Simulation summary

Within LAK on r2SCAN geometries, an O atom (bonded to 3 In and 1 Zn at 1.92 to 2.20 Å) in amorphous In-Ga-Zn oxide (In:Ga:Zn = 10:1:1) (defect-free, quenched sample 4) (remark: such values missed their lab check; a learned potential made the glass) is found to have a nuclear quadrupole coupling constant C_Q of ¹⁷O of -2.16 MHz.